Relaxed structures from a DFT study of these cases, among others:
- the reaction N(surface) + 3 HF(g) → 3 F(surface) + NH3(g) on initially bare ZrN(100), after replacing 1.2 N per nm² by 3 F each
- the reaction N(surface) + 3/2 F2(g) → 3 F(surface) + 1/2 N2(g) on initially bare ZrN(100), after replacing 1.2 N per nm² by 3 F each
- the removal of one surface atom as ZrF(g) on initially bare ZrN(100), after replacing 1.2 N per nm² by 3 F each
- the removal of one surface atom as NF3(g) on initially bare ZrN(100), after replacing 1.2 N per nm² by 3 F each
- the removal of one surface atom as Zr(g) on bare ZrN(100)
- the reaction N(surface) + 3 HF(g) → 3 F(surface) + NH3(g) on initially bare ZrN(100), after replacing 2.4 N per nm² by 3 F each
- the reaction N(surface) + 3/2 F2(g) → 3 F(surface) + 1/2 N2(g) on initially bare ZrN(100), after replacing 2.4 N per nm² by 3 F each
- the removal of one surface atom as ZrF(g) on initially bare ZrN(100), after replacing 2.4 N per nm² by 3 F each

They can include metastable forms and reference structures, such as a clean host or a free molecule. Learned potentials proposed many of the starting structures, and made any amorphous part.

The surface at one coverage (F3N31Zr32), relaxed in r2SCAN+rVV10 with the first 32 atoms held:
66
Lattice="9.1544 0 0 0 9.1544 0 0 0 26" pbc="T T F"
N 0 0 2
Zr 2.289 0 2
N 4.577 0 2
Zr 6.866 0 2
Zr 0 2.289 2
N 2.289 2.289 2
Zr 4.577 2.289 2
N 6.866 2.289 2
N 0 4.577 2
Zr 2.289 4.577 2
N 4.577 4.577 2
Zr 6.866 4.577 2
Zr 0 6.866 2
N 2.289 6.866 2
Zr 4.577 6.866 2
N 6.866 6.866 2
Zr 0 0 4.289
N 2.289 0 4.289
Zr 4.577 0 4.289
N 6.866 0 4.289
N 0 2.289 4.289
Zr 2.289 2.289 4.289
N 4.577 2.289 4.289
Zr 6.866 2.289 4.289
Zr 0 4.577 4.289
N 2.289 4.577 4.289
Zr 4.577 4.577 4.289
N 6.866 4.577 4.289
N 0 6.866 4.289
Zr 2.289 6.866 4.289
N 4.577 6.866 4.289
Zr 6.866 6.866 4.289
Zr 4.605 6.863 6.537
Zr 2.27 0.011 6.56
Zr 6.904 0.009 6.57
N 2.307 2.28 6.626
Zr 4.582 2.288 6.565
N 6.848 2.293 6.649
Zr 9.151 2.288 6.584
Zr 2.253 4.542 6.582
N 4.572 4.576 6.601
Zr 6.88 4.588 6.557
N 9.145 4.593 6.634
N 2.29 6.858 6.619
N 6.866 6.879 6.641
Zr 9.13 6.863 6.559
N 0.004 9.133 6.636
N 4.586 9.15 6.608
Zr 4.539 4.588 8.747
N 6.766 4.668 8.756
Zr 2.31 6.824 8.752
N 0.006 6.857 8.837
N 4.571 6.865 8.84
N 2.39 9.043 8.797
Zr 4.604 9.14 8.75
N 6.914 0.059 8.883
Zr 2.327 2.227 8.86
N 4.579 2.285 8.876
Zr 6.831 2.347 8.867
Zr 9.1 4.609 8.864
Zr 0.067 9.116 8.86
N 2.234 4.526 8.952
Zr 6.839 6.887 9.029
F 0.903 1.389 10.284
F 8.24 3.183 10.285
F 6.876 6.878 10.985

The surface at one coverage (F6N30Zr32), relaxed in r2SCAN+rVV10 with the first 32 atoms held:
68
Lattice="9.1544 0 0 0 9.1544 0 0 0 26" pbc="T T F"
N 0 0 2
Zr 2.289 0 2
N 4.577 0 2
Zr 6.866 0 2
Zr 0 2.289 2
N 2.289 2.289 2
Zr 4.577 2.289 2
N 6.866 2.289 2
N 0 4.577 2
Zr 2.289 4.577 2
N 4.577 4.577 2
Zr 6.866 4.577 2
Zr 0 6.866 2
N 2.289 6.866 2
Zr 4.577 6.866 2
N 6.866 6.866 2
Zr 0 0 4.289
N 2.289 0 4.289
Zr 4.577 0 4.289
N 6.866 0 4.289
N 0 2.289 4.289
Zr 2.289 2.289 4.289
N 4.577 2.289 4.289
Zr 6.866 2.289 4.289
Zr 0 4.577 4.289
N 2.289 4.577 4.289
Zr 4.577 4.577 4.289
N 6.866 4.577 4.289
N 0 6.866 4.289
Zr 2.289 6.866 4.289
N 4.577 6.866 4.289
Zr 6.866 6.866 4.289
Zr 2.273 0.016 6.532
Zr 9.139 2.304 6.541
N 4.566 0.008 6.641
N 9.14 0.014 6.632
N 2.274 2.303 6.632
Zr 4.577 2.296 6.555
N 6.869 2.251 6.649
N 0.038 4.574 6.649
Zr 2.329 4.592 6.568
N 4.573 4.554 6.64
Zr 6.849 4.594 6.619
Zr 4.606 6.836 6.571
N 2.281 6.877 6.641
N 6.889 6.87 6.64
Zr 9.147 6.866 6.555
Zr 6.851 9.114 6.568
N 2.209 0.079 8.724
N 4.489 2.18 8.734
N 0.108 6.954 8.734
Zr 4.5 0.007 8.846
N 9.112 2.331 8.83
N 2.342 4.622 8.84
Zr 2.282 6.943 8.846
N 6.821 9.101 8.84
Zr 6.839 2.205 8.87
Zr 0.084 4.604 8.87
Zr 0.003 0.042 9.02
Zr 2.246 2.285 9.021
Zr 4.633 4.435 8.957
Zr 7.008 6.811 8.957
F 5.515 5.928 10.177
F 6.088 3.431 10.349
F 8.013 5.355 10.349
F 3.703 7.741 10.269
F 2.378 2.39 10.947
F 9.053 9.066 10.947

The surface at one coverage (F12N28Zr32), relaxed in r2SCAN+rVV10 with the first 32 atoms held:
72
Lattice="9.1544 0 0 0 9.1544 0 0 0 26" pbc="T T F"
N 0 0 2
Zr 2.289 0 2
N 4.577 0 2
Zr 6.866 0 2
Zr 0 2.289 2
N 2.289 2.289 2
Zr 4.577 2.289 2
N 6.866 2.289 2
N 0 4.577 2
Zr 2.289 4.577 2
N 4.577 4.577 2
Zr 6.866 4.577 2
Zr 0 6.866 2
N 2.289 6.866 2
Zr 4.577 6.866 2
N 6.866 6.866 2
Zr 0 0 4.289
N 2.289 0 4.289
Zr 4.577 0 4.289
N 6.866 0 4.289
N 0 2.289 4.289
Zr 2.289 2.289 4.289
N 4.577 2.289 4.289
Zr 6.866 2.289 4.289
Zr 0 4.577 4.289
N 2.289 4.577 4.289
Zr 4.577 4.577 4.289
N 6.866 4.577 4.289
N 0 6.866 4.289
Zr 2.289 6.866 4.289
N 4.577 6.866 4.289
Zr 6.866 6.866 4.289
N 4.589 0.016 6.528
Zr 4.564 2.288 6.466
Zr 2.351 4.585 6.466
Zr 4.568 6.88 6.496
Zr 6.816 9.151 6.525
Zr 0.003 2.29 6.573
N 6.833 2.278 6.623
N 0.009 4.561 6.624
N 4.552 4.587 6.57
Zr 6.779 4.578 6.628
N 6.821 6.873 6.584
N 0.011 9.143 6.585
Zr 2.353 9.145 6.583
N 2.315 6.847 6.742
Zr 9.141 6.845 6.688
N 2.304 2.3 6.752
F 4.589 2.482 8.671
F 2.066 4.467 8.699
F 4.701 7.215 8.664
N 2.189 0.009 8.84
Zr 7.009 2.293 8.817
Zr 6.91 6.778 8.816
Zr 9.115 9.152 8.826
Zr 2.159 2.094 8.917
N 0.026 2.269 8.92
Zr 8.956 4.544 8.86
N 6.692 4.542 9.012
N 0.04 6.848 9.028
Zr 2.269 7.101 8.973
F 3.702 5.603 10.1
Zr 5.048 4.11 10.354
F 3.205 2.983 10.597
F 6.041 2.293 10.727
F 0.097 4.852 11.029
F 6.994 6.997 10.995
F 8.959 8.921 11.003
F 1.895 7.154 11.156
Zr 9.028 6.885 11.335
F 5.677 4.702 12.025
F 8.956 6.809 13.229

The surface at one coverage (F12N28Zr32), relaxed in r2SCAN+rVV10 with the first 32 atoms held:
72
Lattice="9.1544 0 0 0 9.1544 0 0 0 26" pbc="T T F"
N 0 0 2
Zr 2.289 0 2
N 4.577 0 2
Zr 6.866 0 2
Zr 0 2.289 2
N 2.289 2.289 2
Zr 4.577 2.289 2
N 6.866 2.289 2
N 0 4.577 2
Zr 2.289 4.577 2
N 4.577 4.577 2
Zr 6.866 4.577 2
Zr 0 6.866 2
N 2.289 6.866 2
Zr 4.577 6.866 2
N 6.866 6.866 2
Zr 0 0 4.289
N 2.289 0 4.289
Zr 4.577 0 4.289
N 6.866 0 4.289
N 0 2.289 4.289
Zr 2.289 2.289 4.289
N 4.577 2.289 4.289
Zr 6.866 2.289 4.289
Zr 0 4.577 4.289
N 2.289 4.577 4.289
Zr 4.577 4.577 4.289
N 6.866 4.577 4.289
N 0 6.866 4.289
Zr 2.289 6.866 4.289
N 4.577 6.866 4.289
Zr 6.866 6.866 4.289
Zr 0.073 6.86 6.448
Zr 2.288 0.009 6.461
Zr 2.282 4.583 6.499
N 2.27 6.884 6.537
Zr 6.841 0.011 6.573
Zr 0.062 2.286 6.631
N 2.302 2.296 6.575
Zr 4.532 2.303 6.553
N 6.867 2.276 6.582
N 0.02 4.599 6.606
Zr 4.481 6.856 6.592
N 6.872 6.859 6.631
N 0.009 9.125 6.642
N 4.541 4.583 6.673
Zr 6.864 4.551 6.677
N 4.541 9.148 6.687
F 2.202 0.133 8.69
F 2.125 4.912 8.68
Zr 8.965 0.075 8.823
Zr 6.923 2.264 8.848
Zr 9.083 4.419 8.829
N 4.71 6.875 8.784
Zr 6.806 6.885 8.837
F 9.141 6.861 8.808
Zr 4.591 4.708 8.933
Zr 4.666 9.024 8.889
N 6.81 9.133 8.939
N 0.103 2.248 8.974
N 6.836 4.589 9.026
F 3.255 3.213 9.951
Zr 1.808 1.825 10.321
F 3.638 0.728 10.572
F 0.772 0.058 10.757
F 6.81 2.567 11.05
F 8.982 4.715 10.998
F 7.079 6.643 10.995
F 4.924 4.875 11.134
Zr 6.94 4.6 11.33
F 1.279 2.506 11.989
F 6.99 4.566 13.228

The surface at one coverage (F18N26Zr32), relaxed in r2SCAN+rVV10 with the first 32 atoms held:
76
Lattice="9.1544 0 0 0 9.1544 0 0 0 26" pbc="T T F"
N 0 0 2
Zr 2.289 0 2
N 4.577 0 2
Zr 6.866 0 2
Zr 0 2.289 2
N 2.289 2.289 2
Zr 4.577 2.289 2
N 6.866 2.289 2
N 0 4.577 2
Zr 2.289 4.577 2
N 4.577 4.577 2
Zr 6.866 4.577 2
Zr 0 6.866 2
N 2.289 6.866 2
Zr 4.577 6.866 2
N 6.866 6.866 2
Zr 0 0 4.289
N 2.289 0 4.289
Zr 4.577 0 4.289
N 6.866 0 4.289
N 0 2.289 4.289
Zr 2.289 2.289 4.289
N 4.577 2.289 4.289
Zr 6.866 2.289 4.289
Zr 0 4.577 4.289
N 2.289 4.577 4.289
Zr 4.577 4.577 4.289
N 6.866 4.577 4.289
N 0 6.866 4.289
Zr 2.289 6.866 4.289
N 4.577 6.866 4.289
Zr 6.866 6.866 4.289
Zr 4.58 2.333 6.462
Zr 6.813 4.651 6.467
Zr 4.575 6.809 6.49
Zr 0.013 6.853 6.494
Zr 2.311 9.119 6.533
Zr 0.023 2.294 6.605
N 2.317 2.32 6.646
Zr 2.337 4.639 6.575
N 4.609 4.565 6.571
N 2.288 6.89 6.581
N 6.867 6.856 6.556
N 0.007 9.113 6.612
N 6.854 2.29 6.715
N 9.145 4.599 6.714
N 4.571 9.125 6.746
Zr 6.841 9.073 6.678
F 7.109 4.438 8.626
F 4.691 2.097 8.699
F 4.669 6.893 8.669
F 9.083 6.894 8.666
Zr 0.004 0.078 8.832
Zr 7.053 2.211 8.889
Zr 2.221 2.311 8.878
N 6.748 0.089 9.035
N 0.049 2.333 8.963
Zr 0.092 4.552 8.957
Zr 4.346 9.038 9.012
F 4.982 4.555 9.621
Zr 3.178 5.569 9.715
F 2.682 7.609 9.654
F 6.725 6.515 10.007
F 3.2 1.025 10.314
F 1.29 5.562 10.403
F 2.848 3.633 10.483
F 6.407 2.896 10.789
F 8.988 8.443 10.826
F 8.219 4.643 10.921
F 4.887 8.341 10.974
Zr 6.935 8.36 11.027
Zr 6.226 4.914 11.349
F 4.313 5.799 11.534
F 6.956 0.644 12.262
F 6.845 6.726 12.358
F 6.038 4.267 13.099

The surface at one coverage (F24N24Zr32), relaxed in r2SCAN+rVV10 with the first 32 atoms held:
80
Lattice="9.1544 0 0 0 9.1544 0 0 0 26" pbc="T T F"
N 0 0 2
Zr 2.289 0 2
N 4.577 0 2
Zr 6.866 0 2
Zr 0 2.289 2
N 2.289 2.289 2
Zr 4.577 2.289 2
N 6.866 2.289 2
N 0 4.577 2
Zr 2.289 4.577 2
N 4.577 4.577 2
Zr 6.866 4.577 2
Zr 0 6.866 2
N 2.289 6.866 2
Zr 4.577 6.866 2
N 6.866 6.866 2
Zr 0 0 4.289
N 2.289 0 4.289
Zr 4.577 0 4.289
N 6.866 0 4.289
N 0 2.289 4.289
Zr 2.289 2.289 4.289
N 4.577 2.289 4.289
Zr 6.866 2.289 4.289
Zr 0 4.577 4.289
N 2.289 4.577 4.289
Zr 4.577 4.577 4.289
N 6.866 4.577 4.289
N 0 6.866 4.289
Zr 2.289 6.866 4.289
N 4.577 6.866 4.289
Zr 6.866 6.866 4.289
N 4.58 0.02 6.487
Zr 2.275 0.057 6.518
Zr 0.076 2.22 6.476
Zr 4.536 2.208 6.529
Zr 2.252 4.58 6.546
Zr 4.561 6.975 6.503
Zr 6.892 9.143 6.495
N 2.303 2.305 6.585
Zr 6.904 4.561 6.614
Zr 0.027 6.883 6.583
N 0.007 9.151 6.586
N 0.011 4.508 6.683
N 2.319 6.933 6.728
N 6.869 2.235 6.777
N 6.849 6.884 6.778
F 8.976 2.325 8.646
F 4.521 7.318 8.637
F 2.559 9.076 8.592
F 3.212 5.204 8.683
F 6.703 9.099 8.669
F 4.628 2.178 8.766
N 7.045 4.537 8.924
Zr 6.868 2.26 8.964
Zr 0.005 4.584 8.953
Zr 6.766 6.731 8.967
Zr 2.166 7.09 8.986
F 1.81 3.404 9.516
Zr 4.972 4.308 9.549
F 0.722 8.317 10.05
F 1.18 5.785 10.283
F 7.809 1.15 10.6
F 5.464 6.017 10.572
F 5.944 2.923 10.746
F 2.304 1.175 10.763
F 7.632 7.523 10.756
F 3.139 7.551 10.872
F 9.032 3.706 10.966
F 5.12 0.3 11.208
F 3.576 3.943 11.169
Zr 1.757 3.068 11.591
Zr 8.821 8.963 11.702
Zr 3.471 9.143 12.129
F 0.385 1.641 12.392
F 1.447 8.474 12.59
F 3.043 1.856 12.917
F 1.606 4.269 13.033
F 7.822 8.524 13.228
F 4.064 8.393 13.748
